First-principles data

AlInNSb in P3m1, #156 was studied in DFT (r2SCAN), where its min. optical phonon freq. at Γ (imag. as negative) equals 64.78 1/cm.
Within SevenNet-l3i5 (machine-learned potential), NbLiS$_{3}$ in R$\bar{3}$, #148 is found to have a min. optical phonon freq. at Γ (imag. as negative) of 75.95 1/cm.
Within MACE-MPA-0 (machine-learned potential), ZnCoTe$_{2}$ in R3m, #160 is found to have a min. optical phonon freq. at Γ (imag. as negative) of 48.31 1/cm.
ordered Cd$_{0.2}$Hg$_{0.2}$Zn$_{0.6}$S in R3m, #160 was studied in DFT (PBEsol), where its min. optical phonon freq. at Γ (imag. as negative) equals 26.34 1/cm.
Within MACE-MPA-0 (machine-learned potential), Zr$_{2}$HfN$_{3}$ in Pmmn, #59 is found to have a min. optical phonon freq. at Γ (imag. as negative) of 85.12 1/cm.
Within DFT (LDA), BiSbTe$_{3}$ in P2/m, #10 is found to have a min. optical phonon freq. at Γ (imag. as negative) of 41.28 1/cm.
Within PET-OMat-S (machine-learned potential), NbTiSi$_{2}$ in Immm, #71 is found to have a min. optical phonon freq. at Γ (imag. as negative) of 61.93 1/cm.
Within PET-OMat-S (machine-learned potential), Co$_{2}$RhRu$_{2}$ in R3m, #160 is found to have a min. optical phonon freq. at Γ (imag. as negative) of 82.04 1/cm.